DFT results

Calculations on the Zn–Sb pair (neutral atoms, isolated) (state: lowest found, energy reference: free atoms) with scalar-relativistic MP2 (remark: not checked against measurements) yield an interaction energy (0.8 Å apart) of 443.2 eV, an interaction energy (0.9 Å apart) of 274.1 eV, an interaction energy (1 Å apart) of 168.2 eV, an interaction energy (1.1 Å apart) of 104.5 eV, an interaction energy (1.2 Å apart) of 66.15 eV and an interaction energy (1.3 Å apart) of 42.39 eV.